First-principles data

Calculations on orthorhombic Cr3Pt3Ti2 (Pmmm, #47) (j: 0.57, double counting: fixed, bands: r2scan, kelvin: 600) with r²SCAN+DMFT at 600 K with J = 0.57 eV and a fixed double counting yield a magnetic-ion PDOS normalized to the total DOS at the poorer DMFT gap edge (0 when the gap is absent or determined by a wide band) of 0.00 %.